Simulation summary

Formula, Space group, Method, Crystallographic density D_x [g/cm^3], Nearest-neighbor distance averaged over all atoms [Å], a-axis lattice constant [Å], Unit cell dimension c [Å], Average nearest-neighbor distance at the 11-coordinate C site [Å]
Ta3V7C6, "P-62m, No. 189", DFT (PBEsol), 9.837, 2.194, 6.440, 4.566, 2.383